| Compound | Space group | System | Theory | Remark | Result |
|---|---|---|---|---|---|
| 3R-MoTe2 | R3m | hydrogen interstitial (H_i), growth conditions most conducive to defect formation | r²SCAN+rVV10 with HSE06 band edges | further charges may be stable | E_form (E_F at midgap) 1.07 eV |
| LaPt2Cu3(001) | Cmmm | Pt2Cu-terminated, with LaCu2 beneath | r²SCAN | - | vacuum work function 4.95 eV |
| CoSb3 | Im-3 | neutral cobalt vacancy defect (Vac_Co), at the Co-rich extreme | r²SCAN | - | formation energy before relaxation 2.54 eV |
| LuNi0.5Rh0.5O3 | Pnma | random alloy | r²SCAN+U | - | average Ni–O nearest-neighbor distance 2.02 angstrom; average Rh–O nearest-neighbor distance 2.01 angstrom |
| BaSrMn2O6(10-12) | P6_3/mmc | terminated by a half layer of O, with Mn beneath | r²SCAN+U | - | specific surface energy 1.27 J/m2 |
| EuPtAs(001) | I4_1md | terminated by a half layer of Pt, with Eu beneath and, on the other side, terminated by a half layer of Pt, with As beneath | r²SCAN | - | surface energy γ̄ (mean of top and bottom surfaces) 1.30 J/m2; tensile surface stress averaged over both faces and all in-plane directions 0.4 N/m |
| MoB3(01-12) | R-3m | terminated by 2 B, with MoB2 beneath | r²SCAN | - | vacuum work function 6.04 eV |
| SrZn2F6(10-10) | P-31m | terminated by a half layer of SrF2, with Zn beneath | r²SCAN | - | energy of filled surface states above the top of the valence band 0.31 eV; tensile surface stress τ averaged over in-plane directions -0.2 N/m |
| TiSn2O4 | P4_2/mbc | neutral tin vacancy defect (Vac_Sn), at the Sn-rich extreme | r²SCAN | - | formation energy E_f 2.91 eV |
| AlNbxTa1−xO4 (x = 0.1) | C2/m | disordered solid solution | r²SCAN | - | mixing energy per atom (ΔE_mix) 0.1 meV per atom; symmetric Margules parameter W 0.006 eV per shared site; D_calc 6.20 g/cm³; (V − V_Vegard)/V_Vegard 0.0 % |
| Ca2O(SO4) | C2/m | (001) surface, ending in O over OS, from the bulk band edges | HSE06 | - | EA 2.09 eV |
| Ag3FeF8 | P1 | (100) surface, ending in Ag over F | r²SCAN | - | vacuum work function 7.02 eV |